According to optB88-vdW, RbNaH2 in Amm2 (remark: doubtful: the cell isn't fully relaxed) has a ΔH_mix relative to NaH (P63/mmc) and RbH (P63/mmc) of 35.13 meV per atom.